First-principles data

CsCl-type NiAl Σ3 (111)[1-10] symmetric tilt boundary with Ti replacing Al, with 7.04 solute atoms per square nanometre; r²SCAN + Landauer transport (remark: this method missed its lab check on pure metals' clean boundaries; may not be converged); excess specific resistance relative to the clean boundary 0.597 fΩ m²; area-normalized resistance 1.30 fΩ m²; electron reflection coefficient R (mean) 58.4 %; Landauer conductance per unit cross-sectional area 0.4500 ×10¹⁵ S/m²
B-decorated (10-11)[1-210] symmetric tilt grain boundary in hcp Ru, interstitial solute, areal density 1.52 nm⁻²; PBEsol + Landauer transport (remark: the same calculation in r2SCAN missed its lab check on pure metals' clean boundaries; may not be converged); excess specific resistance relative to the clean boundary 0.103 fΩ m²; area-normalized resistance 0.386 fΩ m²; electron reflection coefficient R (mean) 38.4 %; Landauer conductance per unit cross-sectional area 0.9950 ×10¹⁵ S/m²
tantalum-containing [1-10] symmetric tilt boundary Σ11(113) in bcc molybdenum, replacing Mo, 3.04 solute atoms per nm²; PBEsol + Landauer transport (remark: the same calculation in r2SCAN missed its lab check on pure metals' clean boundaries; may not be converged); excess specific resistance relative to the clean boundary -0.025 fΩ m²; area-normalized resistance 0.792 fΩ m²; electron reflection coefficient R (mean) 49.9 %; Landauer conductance per unit cross-sectional area 0.6303 ×10¹⁵ S/m²
Si solute at the Σ9 (221)[1-10] STGB in fcc Cu, replacing Cu, 5.21 solute atoms per nm²; r²SCAN + Landauer transport (remark: this method missed its lab check on pure metals' clean boundaries; may not be converged); excess specific resistance relative to the clean boundary 0.118 fΩ m²; area-normalized resistance 0.367 fΩ m²; electron reflection coefficient R (mean) 29.5 %; Landauer conductance per unit cross-sectional area 0.8030 ×10¹⁵ S/m²
Cu-substituted Σ5 (310)[001] STGB (Al site) of CsCl-type RuAl, with 3.55 solute atoms per square nanometre; LAK + Landauer transport (remark: the same calculation in r2SCAN missed its lab check on pure metals' clean boundaries; may not be converged); excess specific resistance relative to the clean boundary 0.33 fΩ m²; area-normalized resistance 2.90 fΩ m²; electron reflection coefficient R (mean) 79.1 %; Landauer conductance per unit cross-sectional area 0.2722 ×10¹⁵ S/m²
Co solute at the fcc Rh Σ5 (001) twist boundary, replacing Rh, 1.38 solute atoms per nm²; LDA + Landauer transport (remark: the same calculation in r2SCAN missed its lab check on pure metals' clean boundaries; what a magnetic solute adds depends strongly on the functional; may not be converged); excess specific resistance relative to the clean boundary 0.018 fΩ m²; area-normalized resistance 0.438 fΩ m²; electron reflection coefficient R (mean) 50.9 %; Landauer conductance per unit cross-sectional area 1.163 ×10¹⁵ S/m²